Simulation summary

Calculations on Ta on an interfacial Si site (coincidence interface, Si-terminated CoSi2(111) / β-Si3N4(0001)) (Si-site substitutional solute 0.7 Å off the interface plane, 1 solute per 0.49 nm², 4:1 surface-cell ratio, 0° in-plane rotation, Si3N4 under -1.2% and -1.2% strain) with r2SCAN meta-GGA (remark: not checked against measurements; an idealized interface, with no sites tried inside the Si3N4; depends on the coverage, as the cell is narrow) yield an energy of the segregated solute minus that of the solute on a substitutional site in bulk CoSi2 of -0.20 eV.
Calculations on Cl_Co at the Σ3 (112)[1-10] STGB in fluorite-structured CoSi2 (solute on the Co site 3.2 Å away from the interface plane, boundary area of 1.04 nm² per solute atom) with r2SCAN meta-GGA (remark: not checked against measurements) yield an energy of the segregated solute minus that of the solute on a substitutional site in bulk CoSi2 of 0.96 eV.
Calculations on W incorporated on the Si sublattice where Si-terminated CoSi2(111) meets N-terminated WC-type TaN(0001) in a coincidence lattice (one solute atom per 0.86 nm², with TaN strained -2.2% and -2.2% to fit a 7:12 surface-cell match at 10.9° rotation) with DFT (PBEsol) (remark: not checked against measurements; an idealized interface, with no sites tried inside the TaN; a lower structure may exist; the clean interface may be only metastable) yield a segregation energy at the most stable site, relative to a substitutional site in bulk CoSi2 (negative = favorable segregation) of -0.98 eV.
With r2SCAN meta-GGA, we obtain for C substituting for Si at the coincidence interface of Si-terminated CoSi2(111) with bcc Ta(110) (substituting on the most compressed Si site, one solute atom per 1.22 nm², matched at 5:8 surface cells, rotated by 24.7°, Ta strained by 0.5% and -1.5%) (remark: not checked against measurements; an idealized interface, with no sites tried inside the Ta) an energy of the segregated solute minus that of the solute on a substitutional site in bulk CoSi2 of -0.51 eV.